* N diffusion along the coincidence interface of Mo(110) with bcc Ta(110), 9:8 surface unit cells, twist angle 19.5°, in-plane strain in Ta of 1.1% and 1.1%: RPBE (remark: the same calculation in r2SCAN missed its lab check; an idealized interface; an atom of the conductor has entered the other material) energy of the substitutional N above the most stable state of N there 1.15 eV